r²SCAN on r²SCAN+rVV10 geometries predicts that an O atom (bonded to O, and to 2 Hf of the surface) of intact adsorbed O3 on clean m-HfO2(001) (coverage 0.95 per nm²) (remark: the surface is metastable, as it has a lower form; at best metastable, as a reacted form is lower; a bond of the surface opens) has a Bader effective charge of oxygen in the ground state of -0.77 e.